Hf$_{2}$ZrCN$_{2}$ (001) surface (I4/mmm), 6.9 Å thick film; PBE; theoretical VBM–CBM gap: 0.00 eV